* interstitial Hf near the monoclinic HfO$_2$(001)/amorphous SiO$_2$ interface, 1.1 Å from interface 2 in a-SiO$_2$, bonded to 5 O for q = +4 and to 6 O for q = -2: DFT-HSE06 (remark: one site in one model; a metastable level; includes a wider rearrangement of the stack; the defect moves or rebonds away from this site; this method missed its lab check; includes rebonding) VBM-referenced vertical level of monoclinic HfO$_2$, charge +2 to +1 5.78 eV, Franck-Condon shift in the final state of the +2 → +1 charge transition 1.17 eV, VBM-referenced vertical level of monoclinic HfO$_2$, charge +1 to +2 1.15 eV, Franck-Condon shift in the final state of the +1 → +2 charge transition 3.47 eV, mass-weighted displacement ΔQ between charge states +2 and +1 14.5 amu^½ Å